DFT results

[r²SCAN+rVV10] bare bixbyite Y2O3(111), surface O atom (bonded to 3 Y, and to C of the adsorbate; 0.3 Å below the adsorbate-free surface's top heavy atom) beside intact adsorbed HCOOH, coverage 0.52 per nm² (remark: at best metastable, as a reacted form is lower): d_min(O–Y) = 2.30 angstrom, d_max(O–Y) = 2.42 angstrom, O–C bond length to the adsorbate = 1.42 angstrom